Computed values

Compound	Symmetry	Case	Functional	Remark	Isotropic ¹⁴N hfcc [MHz]	¹⁴N dipolar HFCC A_dip (A∥ = A_iso + 2A_dip) [MHz]
β-N4Si3	P63/m, No. 176	Au dopant on a Si site (AuSi), charge 0, spin 1/2, about C1 symmetry, nucleus: N with 3 Si at 1.78 to 1.81 Å, 3.15 Å from the atom with the most spin	r2SCAN on HSE06 geometries	the ground state is unsure; in a test radical the isotropic part was over 25% off the all-electron value	4.83	1.35